First-principles data

Formula	Symmetry	Case	Theory	Remark	Result
trigonal In4TeSeS2	P3m1	substitutional antimony impurity at the sulfur site (site 2 of 2), sublattice concentration 1/8	PBE+D3(BJ)	doubtful: the moment doesn't fit the electron count, so bands are partly filled on this k-mesh	net μ_spin per cell 0.778 μ_B; highest spin magnetic moment among all atomic sites 0.074 μ_B
cubic ordered Mg0.25Zn0.75Te	P-43m	neutral hydrogen interstitial, supercell size: 32 atoms	HSEsol	doubtful	net μ_spin per cell 1 μ_B
ZrO2	Pca21	N substituting for O (3-fold site), 1 in 16	DFT (r2SCAN)	-	net μ_spin per cell 1 μ_B
MoO3-II	P21/m	neutral O vacancy (site 2 of 3), 32-atom cell	DFT (LDA)	-	net μ_spin per cell 0.019 μ_B; highest spin magnetic moment among all atomic sites 0.006 μ_B
hexagonal SiO2	P6322	substitutional antimony impurity at the silicon site, dopant: Sb, 25%	rSCAN	-	net μ_spin per cell 1 μ_B; highest spin magnetic moment among all atomic sites 0.217 μ_B
Ge2Y2Te5	P-3m1	neutral Te vacancy (next to 3 Y), 36-atom cell	rev-vdW-DF2	doubtful	net μ_spin per cell 0.111 μ_B; highest spin magnetic moment among all atomic sites 0.019 μ_B
trigonal GaP	P3m1	substitutional ruthenium impurity at the gallium site, sublattice concentration 1/18	DFT (LDA)	doubtful	net μ_spin per cell 0.243 μ_B; highest spin magnetic moment among all atomic sites 0.090 μ_B
rhombohedral Cd2GeSiO6	R3	substitutional gallium impurity at the silicon site, sublattice concentration 1/4	DFT (r2SCAN)	-	net μ_spin per cell 1 μ_B; highest spin magnetic moment among all atomic sites 0.075 μ_B
antifluorite Mg2Ge	Fm-3m	neutral Mg vacancy, 24-atom cell	AM05	-	net μ_spin per cell 0.006 μ_B; highest spin magnetic moment among all atomic sites 0.001 μ_B
rhombohedral Ta2AgLiO6	R3	neutral tantalum monovacancy (site 2 of 2), supercell size: 40 atoms	MS2	-	net μ_spin per cell 1 μ_B; highest spin magnetic moment among all atomic sites 0.485 μ_B
hexagonal CdTe	-	substitutional manganese impurity at the cadmium site, biaxial ε_∥ = +1.6% on (0001), 25% Mn	LAK	-	net μ_spin per cell 5 μ_B; highest spin magnetic moment among all atomic sites 4.461 μ_B
rhombohedral MoZrLi2O6	R3	substitutional cobalt impurity at the lithium site (3-fold site), sublattice concentration 1/8	AM05	-	net μ_spin per cell 2 μ_B; highest spin magnetic moment among all atomic sites 2.260 μ_B
CuAu-ordered Al0.5Ga0.5N	P-4m2	substitutional zinc impurity at the aluminum site, sublattice concentration 1/8	DFT-PBE	doubtful	net μ_spin per cell 0.323 μ_B; highest spin magnetic moment among all atomic sites 0.035 μ_B
monoclinic Sn3GeSi2N8	Pm	neutral silicon monovacancy (site 2 of 2), supercell size: 28 atoms	DFT (r2SCAN)	doubtful	net μ_spin per cell 4 μ_B; highest spin magnetic moment among all atomic sites 0.689 μ_B
trigonal PtSn2S5Se	P3m1	substitutional rhodium impurity at the platinum site, sublattice concentration 1/4	rev-vdW-DF2	doubtful: the moment doesn't fit the electron count, so bands are partly filled on this k-mesh	net μ_spin per cell 0.503 μ_B; highest spin magnetic moment among all atomic sites 0.043 μ_B
rhombohedral ordered SnS1.25Se0.75	R3m	neutral tin monovacancy (next to 3 S and 3 Se), supercell size: 24 atoms	DFT (LDA)	doubtful: the moment doesn't fit the electron count, so bands are partly filled on this k-mesh	net μ_spin per cell 1.765 μ_B; highest spin magnetic moment among all atomic sites 0.193 μ_B
trigonal GaIn3TeSe3	P3m1	substitutional antimony impurity at the selenium site (site 1 of 3), sublattice concentration 1/12	r2SCAN+D3(BJ)	-	net μ_spin per cell 0.996 μ_B; highest spin magnetic moment among all atomic sites 0.174 μ_B
monoclinic Th2N2BrCl	P21/m	substitutional selenium impurity at the bromine site, sublattice concentration 1/4	DFT (r2SCAN)	-	net μ_spin per cell 1 μ_B; highest spin magnetic moment among all atomic sites 0.403 μ_B
Al2SbAs	P-4m2	neutral Li interstitial, 32-atom cell	DFT-PBE	doubtful	net μ_spin per cell 0.416 μ_B; highest spin magnetic moment among all atomic sites 0.008 μ_B
trigonal Ga5InN6	P3m1	neutral gallium monovacancy (site 5 of 5), supercell size: 36 atoms	DFT-PBE	-	net μ_spin per cell 2.999 μ_B; highest spin magnetic moment among all atomic sites 0.474 μ_B
monoclinic VSeO4	P21/c	neutral selenium monovacancy, supercell size: 48 atoms	DFT (r2SCAN)	-	net μ_spin per cell 4 μ_B; highest spin magnetic moment among all atomic sites 0.700 μ_B
tetragonal LuSH	P4/nmm	neutral hydrogen monovacancy, supercell size: 24 atoms	RPBE	doubtful: the moment doesn't fit the electron count, so bands are partly filled on this k-mesh	net μ_spin per cell 0.852 μ_B; highest spin magnetic moment among all atomic sites 0.039 μ_B
wurtzite MgTe	P63mc	Sb substituting for Te, 1 in 18	DFT-PBEsol	-	net μ_spin per cell 1 μ_B; highest spin magnetic moment among all atomic sites 0.219 μ_B
trigonal ZnSiN2	P3m1	substitutional oxygen impurity at the nitrogen site (next to 3 Si and 1 Zn), sublattice concentration 1/18	r2SCAN+D3(BJ)	doubtful	net μ_spin per cell 0.333 μ_B; highest spin magnetic moment among all atomic sites 0.013 μ_B
GeSi5N8	Pm	neutral Si vacancy (site 4 of 5), 28-atom cell	AM05	doubtful: the moment doesn't fit the electron count, so bands are partly filled on this k-mesh	net μ_spin per cell 3.814 μ_B; highest spin magnetic moment among all atomic sites 0.744 μ_B
orthorhombic perovskite TiBaO3	-	substitutional nitrogen impurity at the oxygen site (next to 2 Ti), sublattice concentration 1/18	PBE+U	-	net μ_spin per cell 1 μ_B; highest spin magnetic moment among all atomic sites 0.649 μ_B
NaH	I4/mmm	neutral H interstitial, under +1% of biaxial strain in the (001) plane, 32-atom cell	DFT-PBE	-	net μ_spin per cell 1 μ_B; highest spin magnetic moment among all atomic sites 0.062 μ_B
HfSSe	-	neutral hafnium monovacancy (next to 4 S and 2 Se) in a sheet, supercell size: 36 atoms	SCAN	doubtful: the moment doesn't fit the electron count, so bands are partly filled on this k-mesh	net μ_spin per cell 2.489 μ_B; highest spin magnetic moment among all atomic sites 0.424 μ_B
trigonal ordered In0.5Al0.5N	P3m1	substitutional lead impurity at the indium site (site 3 of 3), sublattice concentration 1/9	DFT-PBEsol	-	net μ_spin per cell 0.920 μ_B; highest spin magnetic moment among all atomic sites 0.211 μ_B
β-Si3N4	-	neutral nitrogen monovacancy (site 1 of 2), supercell size: 28 atoms	DFT-PBE	doubtful	net μ_spin per cell 0.440 μ_B; highest spin magnetic moment among all atomic sites 0.155 μ_B
zinc-blende AlP	-	substitutional lead impurity at the aluminum site, sublattice concentration 1/16	DFT-PBEsol	doubtful	net μ_spin per cell 0.921 μ_B
MoW2S4Se2	-	substitutional phosphorus impurity at the selenium site (next to 2 Mo and 1 W) in a sheet, sublattice concentration 1/6	DFT (LDA)	doubtful	net μ_spin per cell 0.220 μ_B; highest spin magnetic moment among all atomic sites 0.020 μ_B